Computed values

Q: What does DFT-PBE give for the (100) surface of TiNbP2 [Imm2] (d_slab = 9.9 Å)?
A: The theoretical band gap is 0.00 eV.

When bulk SiC (4H, P63mc) is measured, the band gap is 3.2 eV (298 K).
Q: What does DFT-PBE give for the (10-10) surface of 4H-SiC (10.7 Å slab, dangling bonds saturated with H)?
A: The theoretical band gap is 2.64 eV.